alpha-Al2O3, hydrogen at an interstitial site paired with a chlorine substitutional on oxygen (H_{i}–Cl_{O}), q = +1, S = 1/2, approximately C1 symmetry
functional: DD-PBE0 on HSE06 geometries
remark: this charge is never the stable one
combined contribution of all aluminum atoms to the net spin magnetisation: 0.02 electrons
combined contribution of all chlorine atoms to the net spin magnetisation: 0.00 electrons
combined contribution of all hydrogen atoms to the net spin magnetisation: 0.65 electrons
combined contribution of all oxygen atoms to the net spin magnetisation: 0.33 electrons